Simulation summary

| crystal | space group | functional | isotropic shear modulus μ (Hill approximation) [GPa] | aggregate Young's modulus Y (VRH) [GPa] | elastic modulus C11 [GPa] | elastic modulus C12 [GPa] | elastic modulus C13 [GPa] |
|---|---|---|---|---|---|---|---|
| AgLaF4 | No. 166 | PBEsol | 18.51 | 50.45 | 123.7 | 56.57 | 40.72 |